First-principles data

At the DFT (r2SCAN) level, Hf2ZrCN [R3m] (-1% biaxial strain in the (0001) plane) shows a strain normal to the (0001) plane of 0.501 %.
According to DFT (r2SCAN), Ta4CN2 [I4/mmm, #139] has a volume of 12.0 Å³/atom.
At the DFT (LDA) level, CoNiGeSi [Pmc21, #26] shows a volume of 12.0 Å³/atom.
According to HSE06@PBE, Zn4S3Se [P3m1, #156] (+1% uniaxial strain along [11-20]) has a calculated band gap of 2.69 eV.
According to GFN1-xTB (tight binding), WMo3S6Se2 [P3m1] (+3% biaxial strain in the (0001) plane) (remark: doubtful: it relaxed to a cell whose proportions differ from the given one's by over 8%) has an energy relative to the unstrained cell of 18.26 meV/atom and a mean in-plane stress, positive in tension of 5.150 GPa.
At the MACE-MPA-0 (machine-learned potential) level, OsTeSe [Pmn21] (remark: without LO-TO splitting) shows a top optical phonon of 228 cm-1.
According to DFT-PBEsol, Ga4Br7 [R-3m] (+1.5% biaxial strain in the (0001) plane) has a hole mass (harmonic mean over directions) of 2.132 m_e, an energy relative to the unstrained cell of 1.299 meV/atom and a mean in-plane stress, positive in tension of 0.466 GPa.
At the rev-vdW-DF2 level, CuGeSb2S5 [P3m1, #156] shows an energy of formation of -0.30 eV/atom.
In experiments on unstrained Te (hexagonal-rhombohedral, P3121), the density is 6.24 g/cm³ (293 K). In experiments on unstrained Te (selenium type, hexagonal, P3121), a = 4.457, c = 5.929 Å. According to PBE+D3(BJ), t-Te (-1% biaxial strain in the (0001) plane) has a lattice constant a of 4.267 Å, a lattice constant c of 6.021 Å, a density of 6.696 g/cm³, a mean distance to the nearest neighbour of 2.921 Å, a shortest distance from Te to its first shell of neighbours of 2.921 Å and a longest distance from Te to its first shell of neighbours of 2.921 Å.
Measurements on unstrained HfO2 (phase not stated) find an electronic permittivity of 4 (refractive index squared). According to DFT-PBEsol, t-HfO2 (-2.4% biaxial strain in the (001) plane) has a lowest optical phonon at the zone centre (negative if imaginary) of 115.4 cm⁻¹ and a mean electronic relative permittivity of 5.131.
According to PET-OMat-S (machine-learned potential), vanadium sulfide (V2S5) [P2/m, #10] (at 1.5 GPa) has a volume of 21.6 Å³/atom.
At the DFT-PBE level, tin silicide (SnSi5) [P3m1, #156] (+0.5% biaxial strain in the (0001) plane) (remark: without LO-TO splitting) shows a top optical phonon of 476 cm-1.
At the DFT (LDA) level, GeSi3 [Fmm2, #42] (-2% biaxial strain in the (100) plane) shows a volume of 20.6 Å³/atom.
According to optB88-vdW, calcium lead titanium oxide (CaPb2Ti3O9) [P4mm, #99] has a mean electron mass of 0.74 m_e.
In the lab, Zn0.6Mg0.4O (alloy, wurtzite, P63mc) shows an optical gap of 4.35 eV (film, 298 K, direct-gap plot, excitonic edge, barrier layer, optical transmittance). According to DFT (LDA), magnesium zinc oxide (Mg2Zn3O5) [R-3m, #166] has a calculated smallest direct gap of 1.755 eV.
At the DFT (r2SCAN) level, indium gallium telluride (In5Ga3Te8) [C2, #5] (+0.75% shear strain between [100] and [010]) shows a mean distance to the nearest neighbour of 2.773 Å, a shortest distance from Te to its first shell of neighbours of 2.645 Å and a longest distance from Te to its first shell of neighbours of 3.247 Å.